When Hf<sub>2</sub>PdGa intermetallic [P4/mmm, #123] is calculated with DFT (r2SCAN), the absorptive part of the interband relative permittivity at 3 eV is 14 and the absorptive part of the interband relative permittivity at 5 eV is 9.0.

We ran r²SCAN+U on Co<sub>2</sub>GeF<sub>8</sub> [P-1, #2] and found that its mean-field ordering temperature is 45 K, its Curie-Weiss temperature θ<sub>CW</sub> is -37 K, its magnon bandwidth is 8.8 meV and its maximum magnon velocity is 4.4 km s⁻¹.